Q: What does r²SCAN+U give for CsCaCrF6 in Imma, No. 74?
A: The Cr–F nearest-neighbor distance is 1.90 Å, the Ca–F nearest-neighbor distance is 2.21 Å and the Cs–F nearest-neighbor distance is 3.10 Å.

Task: estimate the r²SCAN result for ThRh3 in Pm-3m, No. 221.
Answer: Th–Rh nearest-neighbor distance 2.90 Å

Q: What does r²SCAN+rVV10 give for MgPbAt4 in C2/m, No. 12?
A: The Mg–At nearest-neighbor distance is 3.04 Å and the Pb–At nearest-neighbor distance is 3.28 Å.

Task: estimate the r²SCAN+U result for Li2CeCoO4 in I-42m, No. 121.
Answer: Li–O nearest-neighbor distance 1.95 Å, Co–O nearest-neighbor distance 1.97 Å and Ce–O nearest-neighbor distance 2.20 Å

Q: What does r²SCAN+rVV10 give for Zn3AsI3 in Pm?
A: The Zn–As nearest-neighbor distance is 2.37 Å and the Zn–I nearest-neighbor distance is 2.61 Å.

Task: estimate the r²SCAN result for Ba3AuAl4 in Pmmn.
Answer: Au–Al nearest-neighbor distance 2.66 Å and Ba–Au nearest-neighbor distance 3.26 Å

Task: estimate the r²SCAN result for GdY3Au4 in Pm, No. 6.
Answer: minimum Au–Au interatomic distance 2.99 Å, Gd–Au nearest-neighbor distance 2.99 Å and Y–Au nearest-neighbor distance 2.99 Å

Q: What does r²SCAN give for Tl2Ag2PtO6 in C2/m, No. 12?
A: The Pt–O nearest-neighbor distance is 2.00 Å, the Ag–O nearest-neighbor distance is 2.10 Å and the Tl–O nearest-neighbor distance is 2.26 Å.

Q: What does r²SCAN+rVV10 give for Cs3Sr2USe6 in C2/m, No. 12?
A: The U–Se nearest-neighbor distance is 2.78 Å, the Sr–Se nearest-neighbor distance is 3.10 Å and the Cs–Se nearest-neighbor distance is 3.54 Å.

Task: estimate the r²SCAN result for Rh2S3 in R-3, No. 148.
Answer: Rh–S nearest-neighbor distance 2.37 Å

Task: estimate the r²SCAN+rVV10 result for Sr5PbS6 in C2/m, No. 12.
Answer: Sr–S nearest-neighbor distance 2.99 Å and Pb–S nearest-neighbor distance 3.01 Å

Q: What does r²SCAN give for Tb2GeTaN5 in Cmc2_1, No. 36?
A: The Ge–N nearest-neighbor distance is 1.85 Å, the Ta–N nearest-neighbor distance is 1.98 Å and the Tb–N nearest-neighbor distance is 2.38 Å.

Task: estimate the r²SCAN+rVV10 result for Na3YbAt6 in C2, No. 5.
Answer: Yb–At nearest-neighbor distance 3.13 Å and Na–At nearest-neighbor distance 3.22 Å

Task: estimate the r²SCAN result for Rb3NaPu2O9 in P-3m1, No. 164.
Answer: Pu–O nearest-neighbor distance 1.91 Å, Na–O nearest-neighbor distance 2.43 Å and Rb–O nearest-neighbor distance 3.01 Å

Task: estimate the r²SCAN result for RbCuH2F8 in C2/m, No. 12.
Answer: H–F nearest-neighbor distance 0.95 Å, Cu–F nearest-neighbor distance 1.76 Å and Rb–F nearest-neighbor distance 2.90 Å

Q: What does r²SCAN give for PdSiF6 in R-3, No. 148?
A: The Si–F nearest-neighbor distance is 1.69 Å and the Pd–F nearest-neighbor distance is 2.18 Å.